First-principles data

compound  symmetry  method  colour parameter L*  CIELAB a*  CIELAB b* (+ yellow, − blue)  metric chroma C*ab
YNi3Al2  P6/mmm  r²SCAN  82  1  15  15
Mg4Rh3Ag  R-3m  r²SCAN  81  0.00  5  5
Pd2AuZn  Fm-3m  r²SCAN  81  -1  4  4
Y2Rh5SiB2  P4/mbm  r²SCAN  74  -1  3  3
Zr6NbIn5  Cmmm  r²SCAN  78  -2  2  3
Cu3Ag3Zn2  Pm  r²SCAN  93  -2  16  16
Hf3Ir2In3  P-62m  r²SCAN  80  -3  4  5
Y4AsPTe2  P2/m  r2SCAN+rVV10  58  -1  -5  5
LaFe4P12  Im-3  r²SCAN  75  1  0.00  1
Pd5PtAg4  P4/mmm  r²SCAN  82  1  6  6
Mg5CuGa4  P4/mmm  r²SCAN  93  1  7  7
TaNi5Cu2  I4/mmm  r²SCAN  83  2  2  2
Ba2Ag3InAl4  P-4m2  r²SCAN  80  3  8  9
Ag6AuSn  Pmm2  r²SCAN  90  -1  7  7
Sc2Cu2Sb  P4/mbm  r²SCAN  77  3  2  4
Y2Ru3Ge5  Ibam  r²SCAN  73  -2  1  2
ordered SrAu3In0.5Ga0.5  C2/m  r²SCAN  84  3  -3  4
ZrWAl  Imma  r²SCAN  80  0.00  5  5
BaCa3Ni  Pmn2_1  r2SCAN+rVV10  82  0.00  3  3
Y2Pd2In3  C2/m  r²SCAN  78  -2  5  6
La2Ru2CP2  C2/m  r²SCAN  74  0.00  5  5
LaPt2Ge2  P2_1/m  r²SCAN  73  6  4  7
MnNi8  I4/mmm  r²SCAN  84  -2  2  3
Ca3Rh4Ga2  C2/m  r²SCAN  77  2  -1  2